{"formula": "rhombohedral NaBa₃PaO₆", "sg": "R3̄c, no. 167", "xc": "r2SCAN + SOC", "valence spin splitting [meV]": 0.00, "valence spin splitting coefficient α [eV Å]": 0.00, "conduction spin splitting [meV]": 0.00, "conduction spin splitting coefficient α [eV Å]": 0.00}
{"formula": "C11H11NO2", "sg": "P21", "xc": "r2SCAN+rVV10", "field gradient Vzz (N) [×10²¹ V/m²]": -4.68, "field gradient's asymmetry (N)": 0.20, "quadrupole coupling size (N) [MHz]": 2.31, "highest NQR line (N) [MHz]": 1.85}
{"formula": "La3NiFeS7", "sg": "P63", "xc": "r2SCAN", "shear modulus [GPa]": 24.7, "Young's modulus [GPa]": 64.5, "Poisson ratio": 0.30, "density [g/cm³]": 4.65, "hydrostatic bulk modulus [GPa]": 51.3, "universal anisotropy index": 2.1}
{"formula": "trigonal BaSnRuO₆", "sg": "P3̄1c, no. 163", "xc": "r2SCAN", "hole mass (in the ab plane) [m_e]": 10, "hole mass (along c) [m_e]": 17}
{"formula": "TlRa2Cu2CmO7", "sg": "Pmm2", "xc": "r2SCAN", "net moment [μB per formula unit]": 0.00}
{"formula": "rhombohedral LaAuSbS", "sg": "R3̄m, no. 166", "xc": "HSE06", "calculated band gap [eV]": 0.00}
{"formula": "monoclinic CsHgHF₆", "sg": "Cm, no. 8", "xc": "r2SCAN", "nearest neighbours (H–F) [Å]": 1.00, "nearest neighbours (Hg–F) [Å]": 1.92, "nearest neighbours (Cs–F) [Å]": 2.98}
{"formula": "tetragonal La₂IrIn", "sg": "P4/mmm, no. 123", "xc": "r2SCAN", "width of hyperbolic range [eV]": 0.00, "mean interband ε2 from 800 to 2500 nm": 39}
{"formula": "tetragonal YMgPd₄Ga₂", "sg": "P4/mmm, no. 123", "xc": "r2SCAN", "wavelength (dip in reflectance) [nm]": 390, "reflectance (dip in reflectance) [%]": 36}
{"formula": "Sc6Cu2O", "sg": "P21/c", "xc": "r2SCAN", "nearest neighbours (Sc–O) [Å]": 2.22, "nearest neighbours (Sc–Cu) [Å]": 2.53}
{"formula": "rhombohedral Li₄Pa₃ZrSe₈", "sg": "R3̄m, no. 166", "xc": "r2SCAN", "largest spin moment within a sphere [μB]": 1.29}
{"formula": "NdNiGe2", "sg": "Cmcm", "xc": "r2SCAN", "unscreened plasma energy of free electrons [eV]": 4.48, "least unscreened plasma energy over polarisations [eV]": 3.52, "lowest plasmon [eV]": 15.82, "sunlight absorbed by an opaque piece [%]": 46, "daylight through a 10 nm film [%]": 28, "width of hyperbolic range [eV]": 0.00}
{"formula": "tetragonal Ac₂GeMoO₈", "sg": "I4̄, no. 82", "xc": "r2SCAN", "electrons per atom (filled shells, Ac 6d)": 1.0, "band centre from the valence band top (filled shells, Ac 6d) [eV]": -2.89, "electrons per atom (filled shells, Ac 5f)": 0.4, "band centre from the valence band top (filled shells, Ac 5f) [eV]": -2.34, "electrons per atom (filled shells, Ge 4s)": 0.6, "band centre from the valence band top (filled shells, Ge 4s) [eV]": -5.91}
{"formula": "HgSnGeO5", "sg": "C2/c", "xc": "r2SCAN + SOC", "valence spin splitting [meV]": 0.00, "valence spin splitting coefficient α [eV Å]": 0.00, "conduction spin splitting [meV]": 0.00, "conduction spin splitting coefficient α [eV Å]": 0.00}
{"formula": "hexagonal Y₂IrAl₃", "sg": "P6₃/mmc, no. 194", "xc": "r2SCAN", "shear modulus [GPa]": 77.7, "Young's modulus [GPa]": 189, "Poisson ratio": 0.22, "density [g/cm³]": 6.54, "hydrostatic bulk modulus [GPa]": 111, "universal anisotropy index": 0.11}
{"formula": "Ca3Cu2Sb3", "sg": "Cmcm", "xc": "r2SCAN", "volume [Å³ per atom]": 24.4}
{"formula": "TiNb2S6", "sg": "C2/m", "xc": "r2SCAN+rVV10", "nearest neighbours (Ti–S) [Å]": 2.43, "nearest neighbours (Nb–S) [Å]": 2.46}
{"formula": "KTlTaCl6", "sg": "P-31c", "xc": "r2SCAN+rVV10", "volume [Å³ per atom]": 30.2}
{"formula": "Fe4NiPd15", "sg": "P4/mmm", "xc": "r2SCAN", "volume [Å³ per atom]": 14.3}
{"formula": "monoclinic Zr₄Rh₃Ge", "sg": "Pm, no. 6", "xc": "r2SCAN", "unscreened plasma energy of free electrons [eV]": 2.04, "least unscreened plasma energy over polarisations [eV]": 1.83, "lowest plasmon [eV]": 15.25, "sunlight absorbed by an opaque piece [%]": 42, "daylight through a 10 nm film [%]": 20, "width of hyperbolic range [eV]": 0.00}
{"formula": "La2Rh4ZnP3", "sg": "P-4m2", "xc": "r2SCAN", "states at the Fermi level [per eV per atom]": 0.52}
{"formula": "orthorhombic Ca₃Cu₉Ga₂", "sg": "Immm, no. 71", "xc": "r2SCAN", "electrons per atom (filled shells, Cu 3d)": 9.8, "band centre from the Fermi level (filled shells, Cu 3d) [eV]": -3.14, "electrons per atom (filled shells, Ga 4s)": 1.5, "band centre from the Fermi level (filled shells, Ga 4s) [eV]": -6.71, "electrons per atom (filled shells, Ga 4p)": 3.1, "band centre from the Fermi level (filled shells, Ga 4p) [eV]": -3.01}
{"formula": "monoclinic RbTlSiTeSe₂", "sg": "C2/m, no. 12", "xc": "r2SCAN+rVV10", "nearest neighbours (Si–Se) [Å]": 2.23, "nearest neighbours (Si–Te) [Å]": 2.56, "nearest neighbours (Tl–Se) [Å]": 3.03, "nearest neighbours (Rb–Se) [Å]": 3.44}
{"formula": "Ba3Pt2Ga4", "sg": "C2/m", "xc": "r2SCAN", "nearest neighbours (Pt–Ga) [Å]": 2.52, "nearest neighbours (Ba–Ga) [Å]": 3.41}